| Compound | Symmetry | Functional | K$_{0}$ [GPa] |
|---|---|---|---|
| Pd$_{2}$PTe$_{3}$ | P-3m1 | DFT-r2SCAN | 45 |